DFT results

At the HSE06 level, zirconium at the cerium position (ZrCe) in ceria (CeO$_2$) (#225) shows a nearest-neighbour distance d$_{NN}$ of Zr (neighbour: O), charge +3 of 2.04 angstrom, a displacement of Zr from the lattice site in charge state +3 of 0.42 angstrom, a nearest-neighbour distance d$_{NN}$ of Zr (neighbour: O), charge +2 of 2.07 angstrom, a displacement of Zr from the lattice site in charge state +2 of 0.39 angstrom, a nearest-neighbour distance d$_{NN}$ of Zr (neighbour: O), charge 0 of 2.26 angstrom and a displacement of Zr from the lattice site in charge state 0 of 0.01 angstrom.